DFT results

Within r2SCAN, a Ti-on-Zn substitution in inverse spinel Zn2SnO4 (P4122) (4a site, CN = 6 (O), d_avg = 2.13 Å) is found to have a QTAIM charge of the Ti atom with the defect in the +2 charge state of 2.34 e.